compound  space group  method  energy of mixing from Ti8CN3 and Cr8CN3 in the C222 structure [meV/atom]
Ti2Cr6CN3  C2  PBEsol  1.196